Task: estimate the HISS result for Ag on Ga's site in beta-Ga2O3 in C2/m (on the Ga site with 6 O neighbours at a mean 2.00 Å, net spin 0 μB at charge +2 and 1 μB at charge +1) (remark: a lower electronic state was found; the host also self-traps holes; such barriers missed their lab check, and real ones can be far lower).
Answer: classical activation energy for hole capture at charge +1, from the CC diagram 0.05 eV and Marcus barrier for valence-band hole capture by the +1 charge state 0.05 eV

Q: What does DD-r2SCAN give for a Pb atom occupying a Hf lattice site in monoclinic HfO₂ (spin-polarized, total moment 1 μB at charge state -1 and 0 μB at charge state -2) (remark: one charge is never the lowest (negative U); the host also self-traps holes; such barriers missed their lab check, and real ones can be far lower)?
A: The classical activation energy for hole capture at charge -2, from the CC diagram is 1.87 eV and the Marcus barrier for valence-band hole capture by the -2 charge state is 1.39 eV.

Task: estimate the HSE06 result for P on Si's site in beta-Si3N4 in P63/m (net spin 0 μB at charge +1 and 1 μB at charge 0) (remark: one charge is never the lowest (negative U); from an extrapolated curve; such barriers missed their lab check, and real ones can be far lower).
Answer: electron capture barrier E_b (classical, CCD, initial charge state q = +1) 0.01 eV, activation barrier for capture of an electron at charge +1, Marcus model 0.05 eV and Marcus barrier for valence-band hole capture by the 0 charge state 1.59 eV

Task: estimate the HISS result for a vacancy on the O sublattice in HfSiO₄ in I4₁/amd, no. 141 (spin-polarized, total moment 0 μB at charge state -2 and 1 μB at charge state -3) (remark: the spin is unsure; a lower electronic state was found; such barriers missed their lab check, and real ones can be far lower).
Answer: electron capture barrier E_b (classical, CCD, initial charge state q = -2) 0.02 eV and activation barrier for capture of an electron at charge -2, Marcus model 0.02 eV